Computed values

C on Si's site next to Ti on Si's site in 4H-SiC (P63mc) (4H polytype, charge -1, spin 1/2, on the quasi-cubic site of Si and the quasi-cubic site of Si, about C1 symmetry, nucleus: Si with 4 C at 1.84 to 1.91 Å, 3.01 Å from the atom with the most spin) was studied in r2SCAN on HSE06 geometries, where its net spin on the atom (in its Voronoi cell) equals 0.011 electrons.
The point defect W_i in zinc-blende AsGa (charge +1, spin 1/2, about C3v symmetry, nucleus: W with 4 Ga at 2.57 to 2.74 Å and 6 As at 2.78 to 2.89 Å, part of the defect and with the most spin) was studied in hybrid DFT (HSE06), where its net spin on the atom (in its Voronoi cell) equals 0.735 electrons, its net s spin on the atom (in its PAW sphere) equals 0.045 electrons, its net p spin on the atom (in its PAW sphere) equals 0.001 electrons and its net d spin on the atom (in its PAW sphere) equals 0.580 electrons.
Re on Ga's site in wurtzite GaN (P63mc) (charge +3, spin 1/2, about Cs symmetry, nucleus: Re with 4 N at 1.86 to 1.88 Å, part of the defect and with the most spin) was studied in PBEsol on HSE06 geometries, where its net spin on the atom (in its Voronoi cell) equals 0.575 electrons.
Within hybrid DFT (HSE06), the Sr_Hf-Ta_Hf associate in baddeleyite-type HfO2 (charge -2, spin 1/2, about C1 symmetry, nucleus: Ta with 7 O at 1.94 to 2.29 Å, part of the defect and with the most spin) is found to have a net spin on the atom (in its Voronoi cell) of 0.669 electrons, a net s spin on the atom (in its PAW sphere) of 0.080 electrons, a net p spin on the atom (in its PAW sphere) of 0.001 electrons, a net d spin on the atom (in its PAW sphere) of 0.660 electrons and a net f spin on the atom (in its PAW sphere) of 0.001 electrons.
Within hybrid DFT (HSE06), the complex formed by gold at a substitutional site and interstitial vanadium in diamond cubic Si (Fd-3m) (charge +1, spin 1/2, about C2v symmetry, nucleus: Si with 4 Si at 2.36 to 2.37 Å, 4.73 Å from the atom with the most spin, mean of 2 alike) (remark: the ground state is unsure; may be spin-contaminated) is found to have a net spin on the atom (in its Voronoi cell) of -0.040 electrons, a net s spin on the atom (in its PAW sphere) of -0.003 electrons, a net p spin on the atom (in its PAW sphere) of -0.010 electrons and a net d spin on the atom (in its PAW sphere) of -0.004 electrons.
The point defect Hg_Ge in α-Ge (at the measured lattice, charge 0, spin 1, about C3v symmetry, nucleus: Ge with 4 Ge at 2.43 to 2.46 Å, 3.99 Å from the atom with the most spin, mean of 3 alike) was studied in PBEsol on HSE06 geometries (remark: the ground state is unsure; probably depends on the cell's size; sensitive to the k-mesh), where its net spin on the atom (in its Voronoi cell) equals 0.016 electrons.
Within r2SCAN on HSE06 geometries, the In_Sn-In_Sn associate in cassiterite (O2Sn) (charge +1, spin 3/2, about C1 symmetry, nucleus: Sn with 6 O at 2.00 to 2.13 Å, 2.13 Å from the atom with the most spin) (remark: a lower, rearranged state exists; a state with opposed spins is lower; the ground state is unsure) is found to have a net spin on the atom (in its Voronoi cell) of -0.008 electrons.
The Hf_Y-O_i associate in cubic O3Y2 (Ia-3) (charge 0, spin 1/2, on the Y site with 6 O at a mean 2.28 Å, about C1 symmetry, nucleus: Y with 6 O at 2.25 to 2.30 Å, 4.15 Å from the atom with the most spin) was studied in DD-PBE0 on HSE06 geometries (remark: this charge is never the stable one), where its net spin on the atom (in its Voronoi cell) equals 0.004 electrons.
The Sr_Hf-Ta_Hf associate in HfO4Zr (Pc) (polar orthorhombic phase, Hf and Zr in alternate (001) planes, charge -2, spin 1/2, about C1 symmetry, nucleus: Sr with 8 O at 2.26 to 3.08 Å, part of the defect, 3.52 Å from the atom with the most spin) was studied in hybrid DFT (HSE06), where its net spin on the atom (in its Voronoi cell) equals 0.000 electrons.
Within r2SCAN on HSE06 geometries, the point defect Mn_Si in zinc-blende GeSi (an ordered alloy, charge 0, spin 3/2, about C3v symmetry, nucleus: Ge with 3 Si at 2.38 Å and 1 Mn at 2.45 Å, 2.45 Å from the atom with the most spin) (remark: may be spin-contaminated; sensitive to the k-mesh) is found to have a net spin on the atom (in its Voronoi cell) of 0.014 electrons.
The Y_Al-Zr_Al associate in wurtzite AlN (P6_3mc) (charge -1, spin 1, about Cs symmetry, nucleus: Al with 4 N at 1.86 to 1.89 Å, 2.91 Å from the atom with the most spin, mean of 2 alike) was studied in DD-PBE0 on HSE06 geometries (remark: sensitive to the k-mesh), where its net spin on the atom (in its Voronoi cell) equals 0.062 electrons.
Within DD-PBE0 on HSE06 geometries, Cl on O's site next to Ga on Al's site in α-Al2O3 (R-3c) (charge +2, spin 1/2, about C1 symmetry, nucleus: Al with 6 O at 1.83 to 1.98 Å, 1.94 Å from the atom with the most spin) is found to have a net spin on the atom (in its Voronoi cell) of -0.004 electrons.
Within r2SCAN on HSE06 geometries, the Hf_Si-Zr_Si associate in alpha-quartz O2Si (charge -1, spin 1/2, about C1 symmetry, nucleus: Zr with 4 O at 1.97 to 2.00 Å, part of the defect and with the most spin) (remark: a lower, rearranged state exists) is found to have a net spin on the atom (in its Voronoi cell) of 0.440 electrons.
The point defect Si_La in hexagonal La2O3 (P-3m1) (charge 0, spin 1/2, about Cs symmetry, nucleus: La with 7 O at 2.33 to 2.84 Å, 3.8 Å from the atom with the most spin) was studied in DD-PBE0 on HSE06 geometries (remark: this charge is never the stable one; probably depends on the cell's size), where its net spin on the atom (in its Voronoi cell) equals 0.115 electrons.
Within r2SCAN on HSE06 geometries, the Ga_Zr-Ta_Zr associate in monoclinic O2Zr (charge +1, spin 1/2, about C1 symmetry, nucleus: Ta with 7 O at 1.95 to 2.26 Å, part of the defect, 4.1 Å from the atom with the most spin) (remark: a lower, rearranged state exists) is found to have a net spin on the atom (in its Voronoi cell) of -0.001 electrons.
Within PBEsol on HSE06 geometries, the point defect Cr_Si in sinoite (N2OSi2) (charge -1, spin 3/2, about C1 symmetry, nucleus: Si with 1 O at 1.62 Å and 3 N at 1.66 to 1.74 Å, 3.02 Å from the atom with the most spin) is found to have a net spin on the atom (in its Voronoi cell) of 0.016 electrons.
The point defect Cu_Ga in zinc-blende GaP (F-43m) (charge 0, spin 1, about C3v symmetry, nucleus: P with 4 Ga at 2.36 to 2.38 Å, 5.92 Å from the atom with the most spin, mean of 6 alike) was studied in PBEsol on HSE06 geometries (remark: sensitive to the k-mesh), where its net spin on the atom (in its Voronoi cell) equals 0.037 electrons.
Within hybrid DFT (HSE06), the point defect Ni_Ti in anatase (O2Ti) (charge +1, spin 1/2, about Cs symmetry, nucleus: Ti with 6 O at 1.81 to 2.17 Å, 2.17 Å from the atom with the most spin) (remark: a lower, rearranged state exists) is found to have a net spin on the atom (in its Voronoi cell) of -0.015 electrons, a net s spin on the atom (in its PAW sphere) of -0.001 electrons, a net p spin on the atom (in its PAW sphere) of -0.002 electrons and a net d spin on the atom (in its PAW sphere) of -0.014 electrons.
Within r2SCAN on HSE06 geometries, Li on C's site in C (Fd-3m) (charge -2, spin 1/2, about C3v symmetry, nucleus: C with 4 C at 1.53 to 1.55 Å, 5.19 Å from the atom with the most spin, mean of 3 alike) is found to have a net spin on the atom (in its Voronoi cell) of 0.008 electrons.
Within PBEsol on HSE06 geometries, the C_Si-Ge_Si associate in β-N4Si3 (charge +1, spin 1/2, about C1 symmetry, nucleus: Si with 4 N at 1.73 Å, 1.73 Å from the atom with the most spin) is found to have a net spin on the atom (in its Voronoi cell) of 0.008 electrons.
Within r2SCAN on HSE06 geometries, Ni on Mg's site in MgO (Fm-3m) (charge -1, spin 1/2, about D2h symmetry, nucleus: Ni with 6 O at 2.15 to 2.26 Å, part of the defect and with the most spin) is found to have a net spin on the atom (in its Voronoi cell) of 0.932 electrons.
Within PBEsol on HSE06 geometries, the B_Si-B_Si associate in zircon-type HfO4Si (charge -1, spin 1/2, about C1 symmetry, nucleus: Si with 4 O at 1.62 to 1.63 Å, 3.21 Å from the atom with the most spin) (remark: this charge is never the stable one) is found to have a net spin on the atom (in its Voronoi cell) of -0.001 electrons.